Simulation summary

Calculations on ZrTeH2 in R3m with HSEsol yield a theoretical min. direct gap of 1.072 eV.